DFT results

Ir(EtCp) adsorbed on Ir(211) was studied in RPBE//rev-vdW-DF2 (remark: the same calculation in rev-vdW-DF2 missed its lab check), where its formation energy E_f with respect to solid iridium and gaseous CH4 and H2 equals 6.92 eV. Within HSE06 (relaxed in HSE06), the F_O defect in amorphous InGaZnO4 (at an O site originally bonded to Ga at 1.93 Å, Zn at 1.95 Å, Ga at 1.97 Å, Fermi level at the conduction band minimum, against ½F2 and ½O2) (remark: a learned potential made the glass; not checked against measurements; one site in one model) is found to have an energy of formation for charge state +1 of -1.65 eV. Within rev-vdW-DF2, MoCl2 on Si-terminated Mo3Si(110) (remark: this method missed its lab check) is found to have a formation energy E_f with respect to solid molybdenum and gaseous HCl and H2 of -2.06 eV. CH3CH adsorbed on Si-terminated hexagonal MoSi2(10-11) was studied in r2SCAN+rVV10//rev-vdW-DF2 (remark: the same calculation in rev-vdW-DF2 missed its lab check), where its reaction energy of formation from gaseous CH4 and gaseous H2 equals 1.03 eV. hydrogen interstitial near the heterointerface of an amorphous HfO2 film on amorphous InGaZn4O7 (3.4 Å into the amorphous InGaZn4O7 from interface 1, bonded to 1 O at charge +1, bonded to 2 Zn at charge -1, Fermi level at the VBM of amorphous InGaZn4O7, against H2 molecules) was studied in HISS (remark: one site in one model; not checked against measurements), where its formation energy for a defect charge of +1 equals -3.58 eV and its formation energy for a defect charge of -1 equals 4.46 eV. Within r²SCAN, O interstitial in amorphous In-Zn-O (In:Zn = 1:3) (at a site where it rests at charge 0 as a peroxide ion, with O bonded to Zn at 2.08 Å, In at 2.27 Å, and O bonded to Zn at 2.02 Å, Zn at 2.02 Å, Zn at 2.05 Å, Fermi level at the conduction band minimum, against ½O2) (remark: a learned potential made the glass; not checked against measurements, and a related check on crystals missed; one site in one model) is found to have an energy of formation for charge state 0 of 0.78 eV. Within RPBE//rev-vdW-DF2, Mo(CO)2 adsorbed on the Mo(110) surface precovered with 10.7 × 10^14 N atoms/cm² (1.12 nm² cell) (remark: the same calculation in rev-vdW-DF2 missed its lab check on clean surfaces; the surface itself rearranges; the layer has a lower arrangement that the search missed) is found to have a formation energy (reference phases: Mo(s), CH4(g), H2O(g), H2(g)) of 4.08 eV and an adsorption energy relative to that on the clean surface (positive = destabilized) of 1.05 eV. Within RPBE//rev-vdW-DF2, adsorbed CH on the Si-terminated (011) facet of PtSi (axes chosen so that b < a < c) (remark: the same calculation in rev-vdW-DF2 missed its lab check; the surface itself rearranges) is found to have a reaction energy of formation from gaseous CH4 and gaseous H2 of 2.36 eV. Ta(CH3)Br4 on Al-terminated Al3Ta(110) was studied in rev-vdW-DF2 (remark: this method missed its lab check), where its formation energy (reference phases: Ta(s), HBr(g), CH4(g), H2(g)) equals -4.47 eV. Ru(cyclo[CCHCHCHCH]) adsorbed at the (0001) face of Ru was studied in RPBE//rev-vdW-DF2 (remark: the same calculation in rev-vdW-DF2 missed its lab check), where its formation energy E_f with respect to solid ruthenium and gaseous CH4 and H2 equals 7.20 eV. Within optB88-vdW//rev-vdW-DF2, SiCl2OCH(CH2N(CH3)2)(CH3) adsorbed on Ni/Si-terminated NiSi(010) (axes b < a < c) (remark: the same calculation in rev-vdW-DF2 missed its lab check; the surface itself rearranges) is found to have a formation energy (against CH4(g), NH3(g), H2O(g), SiH4(g), HCl(g) and H2(g)) of -0.38 eV. CH3NH on Al-terminated Al3Ti(110) was studied in r2SCAN+rVV10//rev-vdW-DF2 (remark: the same calculation in rev-vdW-DF2 missed its lab check), where its energy of formation from CH4(g), NH3(g) and H2(g) equals -0.11 eV.